Simulation summary

## a-InGaZnO4, O atom (of a hydroxyl; neighbours Ga at 1.89 Å (which has 4 O), In at 2.25 Å (6 O); H at 0.984 Å; 0.98 Å from the defect) at interstitial H (charge -1; as a hydroxyl; nearest metals Ga at 2.5 Å, In at 2.7 Å, In at 2.9 Å, In at 2.9 Å and Zn at 3.0 Å)
HSE06 on r²SCAN geometries results
remark: such values missed their lab check; a learned potential made the glass; it may ionize in a larger cell; metals trap two of the electrons, and in HSE06 such forms are almost never as stable as charge +1; includes a lasting rearrangement of the glass
oxygen-17 quadrupolar coupling C_Q: -6.12 MHz
asymmetry parameter η of the electric field gradient tensor: 0.76

## In-Ga-Zn oxide (amorphous, 1:3:2 metal atomic ratio), O atom (bonded to 1 In and 3 Zn; 3.07 Å from the defect) at an O vacancy holding one H (charge -1; as H on metal; the missing O was bonded to 2 Ga and 1 Zn; nearest metals Zn at 1.9 Å, Ga at 2.0 Å, Ga at 2.7 Å, Ga at 3.2 Å and In at 3.4 Å)
HSE06 on r²SCAN geometries results
remark: such values missed their lab check; a learned potential made the glass; metals trap two of the electrons, and in HSE06 such forms are almost never as stable as charge +1
oxygen-17 quadrupolar coupling C_Q: 2.09 MHz